Calculated properties

Q: What does r²SCAN molecular dynamics give for one impact of a neutral 50 eV Ar atom on bare amorphous Al2O3 (incident along the normal, aimed at a point 0.1 Å from the highest Al atom, on a line that passes 0.10 Å from Al 0.5 Å below the top and 1.69 Å from O at the top, slab at 0 K, depths below the host's highest atom, negative above it) (remark: one trajectory, not a mean; a learned potential made the glass)?
A: The kinetic energy of the slab (at 259 fs) is 14.03 eV.

Q: What does harmonic transition-state theory on rev-vdW-DF2 give for the dissociation of adsorbed ScI2 to adsorbed ScI and I on Sc/Si-terminated ScSi(010) (unit cell with c < a < b) (remark: this method missed its lab check on barriers)?
A: The log10 of the forward rate constant in s⁻¹ (200 °C) is 2.4, the log10 of the forward rate constant in s⁻¹ (300 °C) is 4.1, the log10 of the forward rate constant in s⁻¹ (400 °C) is 5.3 and the log10 of the backward rate constant in s⁻¹ (300 °C, per site at unit coverages) is 9.4.